cubic B4AsP3 [P-43m, #215]; GLLB-SC; average electron effective mass 0.32 m₀
alpha-Bi2O3 [P2_1/c, #14], -0.8% biaxial strain parallel to (001); HSE; calculated bandgap energy 3.35 eV [measured: unstrained Bi2O3 (α, monoclinic, P21/c): band gap = 2.85 eV]